DFT results

Compound, Space group, Theory, Result
nickel vanadium oxide Ni2V4O9, C2/c, r2SCAN+U+rVV10, formation energy from the elements -2.15 eV/atom
sodium yttrium oxide NaYO2, C2/c, r2SCAN, formation energy from the elements -3.07 eV/atom
rubidium sodium iron oxide RbNa2FeO3, Pnma, r2SCAN+U, "maximum magnetic moment on an individual atom 3.65 μB; μ_0M_s 0.00 T; lowest energy among non-FM spin configurations, referenced to FM -163 meV per magnetic atom"
Ti2PdCu2, P4/nmm, "a learned potential, quasi-harmonic to first order, on a structure that the potential relaxed and DFT didn't", coefficient of linear thermal expansion parallel to c at room temperature (machine learning force field) 11.0 ×10⁻⁶ K⁻¹